Calculated properties

formula  space group  case  method  substitution energy E_sub [eV]
kesterite-type Cu2ZnSnS4  -  niobium dopant on a tin site, 1 out of 4  MACE-MPA-0 (machine-learned potential)  -1.12
W2Ta  P-3m1, trigonal  rhenium dopant on a tantalum site, 1 out of 9  PET-MAD-S 1.6 (machine-learned potential)  -0.06
ScPb2TaO6  Pmm2  Sn substituting for Pb, 1 in 8  r2SCAN+rVV10  0.35
HfNb3C2N2  P-6m2, hexagonal  boron dopant on a nitrogen site, 1 out of 8  r2SCAN  2.53